First-principles data

wurtzite ZnO with 33.3% Mg on the cation sublattice (film orientation (0001), 0% biaxial strain, single quasi-random Zn32Mg16O48 supercell, lowest unconstrained path located for switching 48 formula units) was studied in LDA (remark: not checked against measurements), where its transition-state energy for polarization switching, relative to the initial polar state equals 59.9 meV per formula unit. Within ωB97M-V//ωB97X-D3(BJ), the gas-phase dissociation CuF⁺ → Cu + F⁺ (remark: not checked against measurements; the double hybrid and the other functionals disagree) is found to have a reaction energy for dissociation at 0 K of 11.29 eV. Within PBEsol ΔSCF on r2SCAN+rVV10 geometries, an F atom (bonded to Mo; F-Mo 1.84 Å) of intact adsorbed MoF6 on TiN(111) with a complete O monolayer at the would-be N positions and 1/3 ML of H bound to O (1.08 nm⁻² coverage) (remark: not checked against measurements; an idealized termination; may be in another magnetic state; a bond of the surface opens) is found to have a F 1s binding energy shift relative to F bonded to Mo in gas-phase MoF6 (work function of the adsorbate-free surface added) of -5.13 eV. F⁻ binding to [ZnF(H2O)5]⁺ in water (giving [ZnF2(H2O)4] + H2O) was studied in ωB97M-V/SMD//B3LYP-D4 with 12 explicit outer waters (remark: this method missed its lab check; the method's mean absolute error on like measurements is 1.8 log units), where its log10 of the association constant at 25 °C equals 0.0 and its ΔG° of reaction at 25 °C equals -0.1 kJ mol⁻¹. Within transition-state theory on ωB97M-V//PBE0-D3(BJ), the gas-phase reaction AsH2(tBu) + H2O → AsH(tBu)(OH) + H2 (remark: not checked against measurements; the barrier from the reactants' complex may be much higher) is found to have a log10 k_eff (s⁻¹) per molecule at 100 Pa co-reactant pressure and 200 °C of -23.0, a log10 k_eff (s⁻¹) per molecule at 100 Pa co-reactant pressure and 300 °C of -18.6 and a log10 k_eff (s⁻¹) per molecule at 100 Pa co-reactant pressure and 400 °C of -15.5. Within r²SCAN, an O atom (bonded to 1 In and 2 Ga; 3.85 Å from the defect) at interstitial H (charge +1; as a hydroxyl; nearest metals Ga at 2.5 Å, In at 2.7 Å, Zn at 2.7 Å, In at 2.9 Å and Ga at 2.9 Å) in In-Ga-Zn oxide (amorphous, 1:2:1 metal atomic ratio) (remark: not checked against measurements; a learned potential made the glass; without the cell's charged background, about 0.2 eV higher per unit of positive charge; with the core hole its sign may differ) is found to have an O 1s XPS binding energy shift (initial-state approximation) referenced to the mean of all O sites in the defect-free film of 0.21 eV and an initial-state O 1s core-level binding energy shift relative to the same atom in the defect-free structure of 0.01 eV. Within HSE06, the O self-interstitial (O_i) in baddeleyite-type hafnium oxide (total spin moment of 1 μB in the +1 charge state and 0 μB in the 0 charge state) (remark: such values missed their lab check) is found to have a reorganization energy in charge state 0, from the optimized geometry of charge state +1 of 1.79 eV. gaseous CH3C(CH3)NH (10 Pa partial pressure, N2 buffer gas at 100 Pa) was studied in unimolecular rate theory on CCSD(T)//PBE0-D3(BJ) (remark: the same calculation in ωB97M-V missed its lab check on main-group rates; faster routes may be missing), where its log₁₀ k_uni,tot (s⁻¹), upper bound for one-step decomposition at T = 100 °C equals -32.8, its log₁₀ k_uni,tot (s⁻¹), upper bound for one-step decomposition at T = 200 °C equals -21.9, its log₁₀ k_uni,tot (s⁻¹), upper bound for one-step decomposition at T = 300 °C equals -14.7, its log₁₀ k_uni,tot (s⁻¹), upper bound for one-step decomposition at T = 400 °C equals -9.8 and its lower-limit temperature for total one-step unimolecular decomposition at 0.01 s⁻¹ equals 660 °C. Within r²SCAN, interstitial O at the Σ7 (321)[-111] symmetric tilt grain boundary in bcc W (boundary area 0.38 nm² per oxygen atom, laterally clamped tension normal to the boundary at 0 K, bicrystal with 60 sites, least width 5.5 Å, boundary spacing 13 Å, clean bicrystal length as gauge length, tension counted positive) is found to have a normal component of stress at 0% extension of -7.4 GPa, a normal component of stress at 3% extension of 6.4 GPa, a normal component of stress at 6% extension of 17.5 GPa, a normal component of stress at 9% extension of 25.7 GPa and a normal component of stress at 10.5% extension of 28.4 GPa. perovskite SrTiO3 with 2 Sr replaced by Ca in a supercell of 8 formula units (1 SQS, SG Pmm2, stress = 0, pseudocubic a ≤ b ≤ c) was studied in PBEsol (remark: not checked against measurements; the perovskite cell's tilts and polarity may come from its cation order), where its avg. ∠M–X–M (X = anion linking MX₆ octahedra) equals 164.3 °. a shorted capacitor of wurtzite GaN (0001) between W(110) electrodes (8 cation planes thick, bcc W strained to fit the film, single domain) was studied in r2SCAN+rVV10 (remark: not checked against measurements; an interface reacted; a band edge is near the Fermi level in r2SCAN+rVV10, so carriers may spill into the film), where its polarization along the film normal for the mid-film geometry at zero electric field, with respect to the layered hexagonal structure equals 136.3 μC cm⁻² and its electric displacement field (D) at the film midplane equals 139.4 μC cm⁻². An O atom (neighbours Zn at 1.94 Å (which has 4 O), Ga at 1.98 Å (5 O), Ga at 2.00 Å (5 O), In at 2.36 Å (6 O)) in In-Ga-Zn oxide (amorphous, 2:2:1 metal atomic ratio) (undefected host, quenched structure no. 4, broadening width 1 eV, energies corrected to reproduce the experimental peak in ZnO) was studied in r2SCAN with a full core hole (remark: not checked against measurements; a learned potential made the glass), where its O K-edge XAS cross section at the maximum of the sole peak equals 1.78 Mb. Within r2SCAN on r2SCAN+rVV10 geometries, a surface N atom (bonded to H and Si, and to Ta of the adsorbate; donating an H bond to N; 0.1 Å above the adsorbate-free surface's top heavy atom) beside intact adsorbed TaCl5 on β-Si3N4(0001) with 6.0 NH2 and 6.0 NH per nm² (coverage 0.67 per nm²) (remark: a bond of the surface opens) is found to have a ground-state QTAIM charge of N of -1.72 e and a QTAIM charge of N in the presence of the core hole, including the hole's charge of -1.45 e. The reaction H* + H* → H2(g) (recombinative desorption) at the two atoms of one dimer (Si-H and Si-H) on H-terminated Si(001)-(2×1) with a subsurface Ga neighbour (one atom, just below the reaction site) (in-plane supercell area 2.36 nm²) was studied in r2SCAN+rVV10 (remark: not checked against measurements), where its ΔE_rxn (separated products) equals 1.43 eV, its E_rxn, adsorbed final state, no desorption equals 1.40 eV and its E_des of the gaseous product equals 0.04 eV. Within r²SCAN, fcc Rh Σ5 (001) twist grain boundary containing Al (0.72 nm² per solute atom) (remark: not checked against measurements) is found to have a surface binding energy of the solute relative to a substitutional site in bulk Rh, negative for binding, for the site inherited from the cleaved boundary of -0.14 eV. Within PBEsol (partly with r2SCAN force constants) + T-matrix and Boltzmann transport, interstitial H (H_i) in germanium (BTE-RTA, T = 300 K, q = -1, n_def = 1e20 cm⁻³, carrier-phonon scattering not included) (remark: the same calculation in r2SCAN missed its lab check on dopants that give free carriers; from a small supercell, whose images affect the defect strongly; the host's gap nearly or wholly closes in this functional; sensitive to a small gap between the defect's levels) is found to have a frequency at which the cumulative κL reaches 50% of its total of 1.0 THz and a MFP at the 50% point of the phonon thermal conductivity accumulation function of 720 nm. Within transition-state theory on ωB97M-V//r2SCAN+rVV10, the reaction O-[C5H13O2Si]* + MoO2Cl2 → O-MoOCl2(O[C5H13O2Si])* at a full inhibitor layer of trimethoxy(propyl)silane (bound by Si(nPr)(OMe)3 + H* → SiC5H13O2* + CH4O; 2.0 per nm²), less one molecule per cell, on amorphous TiO2 film surface with an areal OH density of 4.1/nm² (10 Pa gas pressure, 1.46 nm² cell) (remark: not checked against measurements; from a constrained structure, not a true saddle; one patch of a glass that a learned potential made; other bonds change too; the product can fall back, so it assumes a further step that takes 1 s; with estimated vibrations) is found to have a log10 of the net rate per site in s⁻¹ at 250 °C, ignoring competing reactions of -7.9, a log10 of the net rate per site in s⁻¹ at 400 °C, ignoring competing reactions of -9.1 and a log10 of the net rate per site in s⁻¹ at 550 °C, ignoring competing reactions of -9.9. Within ωB97M-V without VV10//ωB97X-D3(BJ), gaseous MnCl (name: manganese monochloride) is found to have an electric dipole moment of 2.87 D. Within PBE0-D3(BJ)//ωB97X-D3(BJ), gaseous Rh(C5Me5)(CO) (name: carbonyl(pentamethylcyclopentadienyl)rhodium) (remark: not checked against measurements; lacks the spin-orbit correction) is found to have an E(neutral) − E(anion) at the anion's equilibrium geometry of 1.49 eV. Within transition-state theory on optB88-vdW//r2SCAN+rVV10, the reaction [C4H9S]* + MoO2Cl2 → Cl* + [C4H9S]MoO2Cl* at a full inhibitor layer of butanethiol (bound by BuSH → C4H9S* + ½ H2; 5.7 per nm²), less one molecule per cell, on clean ruthenium (0001) surface (10 Pa gas pressure, 1.57 nm² cell) (remark: not checked against measurements; from a constrained structure, not a true saddle; the adsorbed precursor is ionized, so this holds only at about one per cell; the separated products may be too high; the top may be a constrained point on the way into the layer; with estimated vibrations) is found to have a log10 of the net rate per site in s⁻¹ at 250 °C, ignoring competing reactions of -1.1, a log10 of the net rate per site in s⁻¹ at 400 °C, ignoring competing reactions of -1.0 and a log10 of the net rate per site in s⁻¹ at 550 °C, ignoring competing reactions of -0.9. TaI5 adsorbed on α-cristobalite SiO2(101) with 4.9 single silanols per nm² (coverage 0.61 per nm², intact) was studied in r2SCAN+rVV10, where its distortion energy of the surface on adsorption equals 0.42 eV, its deformation energy of the adsorbate equals 0.47 eV, its interaction energy of the strained adsorbate and surface in the distortion/interaction analysis equals -2.02 eV, its non-local van der Waals contribution to the adsorption energy equals -0.56 eV, its change in zero-point energy upon adsorption equals 0.01 eV and its highest adsorbate harmonic frequency equals 203 cm⁻¹. the aqueous conversion of [Hg(H2O)6]²⁺ (octahedral, singlet) to [Hg(H2O)7]²⁺ (capped octahedral, singlet) (balanced by liquid water) was studied in ωB97M-V/SMD//B3LYP-D4 with no outer waters (remark: not checked against measurements), where its standard Gibbs free energy change at 25 °C equals 3.3 kJ mol⁻¹. the ligand-exchange equilibrium [RuF(OH)3(H2O)2] + HF ⇌ [RuF2(OH)2(H2O)2] + H2O in water was studied in ωB97M-V/C-PCM//B3LYP-D4 with no outer waters (remark: not checked against measurements, and ωB97M-V/SMD's mean absolute error on binding constants is 8.1 log units), where its log K at 25 °C equals 3.6. Within optB88-vdW on rev-vdW-DF2 geometries, an ordered monolayer of the phosphonic acid C12H27O3P (R-PO(OH)2 → RPO3H* + ½ H2, R = dodecyl) on bare Mo(110) substrate (1-molecule cell, 3.58 molecules/nm²) (remark: not checked against measurements) is found to have a SAM formation energy per molecule vs the unfunctionalized surface and gas-phase precursor (negative if exothermic) of -4.11 eV.